## cyclic adsorbate cyclo[C(CH$_3$)CH$_2$CH$_2$CHCH] on an Ir(211) slab
rev-vdW-DF2 results
nearest-neighbour C_ads–Ir_surf distance: 2.11 Å
d$_{max}$(C-C) within the adsorbate: 1.55 Å